LDA run on Mg₃PbSe₂Te₂ in Amm2 finished: harmonic average of the effective mass of holes over crystal directions = 0.639 mₑ
HSE run on ZnMg₃Se₄ in P4̄3m, pressurized to 10 GPa finished: computed minimum direct band gap = 3.826 eV
mBEEF run on RuIrLa₄Ca₄ in I4/mmm finished: V/N = 36 Å³/atom
HSEsol run on Al₂PdIr₂FeTi₂ in P4̄m2 finished: DOS near EF (about ±0.2 eV) = 0.300 states/eV per atom, spin polarisation near the Fermi level = 17.18 %, largest atomic spin magnetic moment = 2.377 μ_B
HSE run on Ni₂PtSi₃ in P4/mmm finished: min. optical phonon freq. at Γ (imag. as negative) = 40.32 cm-1
HSE run on Zn₄YAl in P6/mmm finished: computed energy gap = 0.0 eV
GGA-PBEsol run on In2AsN in P4/mmm, at 8 GPa finished: min. optical phonon freq. at Γ (imag. as negative) = -141.2 cm-1
AM05 run on CdHgSe₂ in R3m (remark: doubtful: it includes the strain energy of another functional's geometry) finished: ΔHf = -0.4 eV atom⁻¹
r²SCAN+D3(BJ) run on Ba2Bi2O2S3 in C2/m, -2.25% biaxial strain in the (100) plane, other dimensions held finished: computed energy gap = 2.0 eV
SCAN+rVV10 run on Ga₂PdRu in Fm3̄m finished: V/N = 14 Å³/atom
HSE run on Ga₂Ir₂Gd in I4/mmm, ε = +2% along [001], all other strain components zero finished: min. optical phonon freq. at Γ (imag. as negative) = 69.31 cm-1
rMGGAC run on Li₂CsSb in R3̄m finished: harmonic average of the effective mass of holes over crystal directions = 0.404 mₑ
GGA-PBEsol run on AgRe₃ in Cmmm finished: computed energy gap = 0.0 eV
r²SCAN run on Ti₂W₃Ta₂ in R3̄m, in the Ta₂W₃Mo₂ lattice finished: phonon-induced electrical resistivity parallel to the basal plane at 300 K = 33.94 micro-ohm cm, c-axis resistivity due to electron-phonon scattering at 300 K = 34.13 micro-ohm cm, electron-phonon coupling parameter = 0.998, electronic mean free path at T = 300 K = 2.492 nm
AM05 run on Co₅WTi₄ in P4/mmm (remark: doubtful) finished: spin polarisation near the Fermi level = 2.90 %
GGA-PBEsol run on cubic perovskite YbCsCl₃ in Pm3̄m, ε_[110] = +0.8%, uniaxial (remark: doubtful) finished: V/N = 30 Å³/atom
r²SCAN+rVV10 run on AuPt in R3̄m finished: V/N = 16 Å³/atom
r²SCAN run on CoMoNb₂ in P4/mmm finished: min. optical phonon freq. at Γ (imag. as negative) = 121.0 cm-1
GGA-PBEsol run on GaTiSb in P4/nmm finished: V/N = 19 Å³/atom
r²SCAN run on V₂TiC₂ in Immm finished: min. optical phonon freq. at Γ (imag. as negative) = 222.7 cm-1
GGA-PBEsol run on Cd2HgZnS4 in Cm finished: min. optical phonon freq. at Γ (imag. as negative) = 29.96 cm-1
PET-OMat-S (machine-learned potential) run on CuCd₄ in I4/mmm, in the Au₄Cu lattice (remark: without LO-TO splitting) finished: highest phonon wavenumber at q = 0 (without LO–TO splitting) = 209 cm-1
GGA-PBEsol run on Hg2Zn3S4Se in Imm2 finished: harmonic average of the effective mass of holes over crystal directions = 0.178 mₑ, Voigt–Reuss–Hill shear modulus = 23.96 GPa, modulus of elasticity (Hill average) = 64.36 GPa, ν_VRH = 0.343, polycrystalline P-wave velocity = 4.072 km s⁻¹
r²SCAN+SOC run on BaMgPd2Zn2 in P-3m1, +1% biaxial strain in the (11-20) plane finished: V/N = 22 Å³/atom